[DFT-r2SCAN] Sc2NiSn in P2_1/m: electrons per atom (filled shells, Sn 5p) = 3.4, band centre from the Fermi level (filled shells, Sn 5p) = -2.75 eV
[r²SCAN+rVV10] Cs4AcU3Se8 in R-3m: electrons per atom (filled shells, Cs 5p) = 6.0, band centre from the valence band top (filled shells, Cs 5p) = -10.13 eV, electrons per atom (filled shells, Ac 6d) = 1.8, electrons per atom (filled shells, Ac 5f) = 0.4, band centre from the valence band top (filled shells, Ac 5f) = -3.14 eV, electrons per atom (filled shells, U 6d) = 1.9
[r²SCAN+rVV10] Ba3Ag4As4 in Immm: electrons per atom (filled shells, Ba 5p) = 6.0, band centre from the Fermi level (filled shells, Ba 5p) = -13.57 eV, electrons per atom (filled shells, Ag 4d) = 9.9, band centre from the Fermi level (filled shells, Ag 4d) = -4.74 eV, electrons per atom (filled shells, As 4s) = 1.8, band centre from the Fermi level (filled shells, As 4s) = -10.60 eV
[r²SCAN+rVV10] AlNb2Te4 in P2_1/c: electrons per atom (filled shells, Al 3p) = 2.1, electrons per atom (filled shells, Nb 4d) = 4.4, band centre from the Fermi level (filled shells, Nb 4d) = -2.09 eV, electrons per atom (filled shells, Te 5s) = 1.7, band centre from the Fermi level (filled shells, Te 5s) = -11.10 eV, electrons per atom (filled shells, Te 5p) = 4.2
[DFT-r2SCAN] YPt3P in I4mm: electrons per atom (filled shells, Y 4d) = 2.0, band centre from the Fermi level (filled shells, Y 4d) = -3.36 eV, electrons per atom (filled shells, Pt 5d) = 8.9, band centre from the Fermi level (filled shells, Pt 5d) = -4.04 eV, electrons per atom (filled shells, P 3p) = 3.5, band centre from the Fermi level (filled shells, P 3p) = -6.03 eV
[r²SCAN+rVV10] RbLiYI5 in C2/c: electrons per atom (filled shells, Rb 4p) = 6.0, band centre from the valence band top (filled shells, Rb 4p) = -9.74 eV, electrons per atom (filled shells, Y 4d) = 1.7, electrons per atom (filled shells, I 5p) = 5.5, band centre from the valence band top (filled shells, I 5p) = -1.12 eV
[DFT-r2SCAN] La3Rh2Ag2Ge4 in Immm: electrons per atom (filled shells, Ag 4d) = 9.7, band centre from the Fermi level (filled shells, Ag 4d) = -5.59 eV, electrons per atom (filled shells, Ge 4s) = 1.4, band centre from the Fermi level (filled shells, Ge 4s) = -8.98 eV, electrons per atom (filled shells, Ge 4p) = 2.9, band centre from the Fermi level (filled shells, Ge 4p) = -2.88 eV
[DFT-r2SCAN] BaSrBiSbO6 in P-1: electrons per atom (filled shells, Sb 5s) = 0.7, band centre from the valence band top (filled shells, Sb 5s) = -8.37 eV, electrons per atom (filled shells, Sb 5p) = 1.1, band centre from the valence band top (filled shells, Sb 5p) = -5.02 eV, electrons per atom (filled shells, O 2p) = 5.2, band centre from the valence band top (filled shells, O 2p) = -2.75 eV